r2SCAN+rVV10 gives the band of the Si-O stretch of OH bonded to Si (2 modes per cell) at the reacting site after the step Ge-O-H* + Hf(NMe2)4 → Ge-O-Hf(NMe2)3* + HNMe2 (earlier: GeCl4 binds at O-H and loses Cl as HCl, then H2O replaces the grafted group's Cl with OH, releasing HCl (three times)) on α-cristobalite SiO2(101) surface with 4.9 single silanol groups per nm² (computational cell 1.6 nm² in area) (remark: such values missed their lab check in r2SCAN+rVV10; the product may have lower forms) a harmonic band position averaged over modes with intensities as weights of 943 cm-1 and an ω_harm (D in place of H) of 934 cm-1.